compound & space group & case & functional & remark & result \\
\hline
titanium nitride & #225 & ordered alloy with iridium at a site fraction x = 1/8 on the titanium sublattice, neutral Ti7IrN8 cell of symmetry Fm-3m, in tension along [100], other stresses relaxed & r2SCAN meta-GGA & - & transverse strain (along [010], at 27.5% tensile strain) -4.2 % \\
Ni(iPr-dad) adsorbed on Al-terminated Ni2Al3(10-11) & - & iPr-dad: 1,4-diisopropyl-1,4-diazabutadiene & r²SCAN+rVV10//rev-vdW-DF2 & the same calculation in rev-vdW-DF2 missed its lab check & formation energy (against Ni(s), CH4(g), NH3(g) and H2(g)) 5.59 eV \\
ZrSiO4 & I41/amd & vacancy of O next to interstitial H, charge 0, spin 1/2, about Cs symmetry, nucleus: Zr with 7 O at 2.14 to 2.29 Å, with the most spin & PBEsol on HSE06 geometries & not checked against measurements; this charge is never the stable one & quadrupole coupling eQVzz/h of ⁹¹Zr 13.4 MHz \\
F-43m AlAs host with magnesium incorporated at 1.56% of the aluminum lattice positions (3.4×10²⁰ cm⁻³) & - & periodically repeated neutral dopants, lattice constants fixed at the undoped r2SCAN values, no SOC & TASK on r²SCAN geometries & not checked against measurements & number of free holes per dopant 1 \\
tetragonal ordered Ga0.5Al0.5Sb & #115 & Ti at an interstitial site (Ti_{i}), chemically ordered alloy & HSE06 hybrid DFT & a lower state may be missing; spin-orbit coupling matters here, and is left out; less sure for a partly filled d or f shell; a charge may not be stable; this method missed its lab check & transition level above valence band (+2/+1) 0.24 eV; transition level below conduction band (+2/+1) 0.85 eV \\
otherwise H-passivated Ge(001) 2×1 strained +1.5% in plane & - & reaction B2H6(g) → BH3* + BH3(g) (dissociative adsorption) at the two atoms of one dimer (bare Ge and bare Ge), 2.64 nm² slab cell & r²SCAN+rVV10 & this method missed its lab check on barriers; a lower path may exist; no saddle was found & activation barrier (from the adsorbed state) 1.34 eV; overall barrier (largest rise from any state to a later one, desorption included) 1.34 eV \\
wurtzite gallium nitride & - & substitutional Fe on the Ga site complexed with substitutional As on the N site (Fe_{Ga}–As_{N}), charge +1, spin 2, about C3v symmetry, nucleus: Ga with 4 N at 1.92 to 1.98 Å, 2.85 Å from the atom with the most spin, mean of 3 alike & DD-PBE0 on HSE06 geometries & may be spin-contaminated & net spin on the atom (in its Voronoi cell) 0.003 electrons \\
SiO2 on polar-face GaN & - & Si atom (bonded to 3 O at 1.62 to 1.64 Å and 1 Si at 2.39 Å; 1.7 Å from the defect's centre; 4.3 Å into the amorphous SiO2 from the interface at the N face (000-1) of GaN) at an O vacancy (charge 0; 2.7 Å into the amorphous SiO2 from the interface at the N face (000-1) of GaN) in a stack & HSE06 hybrid DFT & one small model of the interface & intrinsic-atomic-orbital (IAO) charge of Si (ground state) 1.43 e \\
elementary step tmeda* → CH3N(CH2)CH2CH2N(CH3)CH3* + H* on the Co/Si-terminated (110) surface of CoSi2 & - & tmeda: tetramethylethylenediamine & optB88-vdW//rev-vdW-DF2 & not checked against measurements & reaction energy (each species adsorbed separately) 0.02 eV \\
tetragonal (P42/nmc) ZrO2 with Ca on 6.25% of the cation sites and compensating vacancies on 3.12% of the O sites & - & clamped to the polar phase's (001) plane at +2% biaxial strain, in its own lowest orientation, one quasi-random Zr30Ca2O62 cell & r²SCAN+rVV10 & this method missed its lab check; the tetragonal cell is distorted, and is tetragonal only on average & mean static permittivity (at fixed strain) 34.1; static permittivity normal to the film (at fixed strain, with its fourfold axis in the film's plane) 34.4; lowest principal static permittivity (at fixed strain) 29.0; middle principal static permittivity (at fixed strain) 31.9; highest principal static permittivity (at fixed strain) 41.4 \\
freestanding Hf0.5Zr0.5O2 membrane with (101) faces and 6 cation layers, derived from the tetragonal P42/nmc polymorph & - & indexed on a 3.6 × 3.6 × 5.2 Å cell, Hf and Zr in alternate planes, with 2 H2O taken up on each face, doped with 2 Y for Hf and 1 O vacancy per 45 Å² cell, dopants in the second cation layer at the face with the higher vacuum level before doping & r²SCAN+rVV10 & not checked against measurements; sensitive to the arrangement of H & mean change on doping in the bond vectors of cation layer 1 (counted from the face with the higher vacuum level before doping) 0.49 Å; mean change on doping in the bond vectors of cation layer 2 (counted from the face with the higher vacuum level before doping) 0.43 Å; mean change on doping in the bond vectors of cation layer 3 (counted from the face with the higher vacuum level before doping) 0.44 Å; mean change on doping in the bond vectors of cation layer 4 (counted from the face with the higher vacuum level before doping) 0.10 Å; mean change on doping in the bond vectors of cation layer 5 (counted from the face with the higher vacuum level before doping) 0.03 Å; mean change on doping in the bond vectors of cation layer 6 (counted from the face with the higher vacuum level before doping) 0.04 Å \\
layered hexagonal (held flat) Al0.67Sc0.33N with Ca on 8.33% of the cation sites and Hf on 8.33% of the cation sites & - & stress-free, one quasi-random Al24Sc16Hf4Ca4N48 cell & r²SCAN+rVV10 & - & mean Bader charge of Al 2.50 e; mean Bader charge of Sc 1.88 e; mean Bader charge of Hf 2.34 e; mean Bader charge of Ca 1.40 e; mean Bader charge of N -2.19 e \\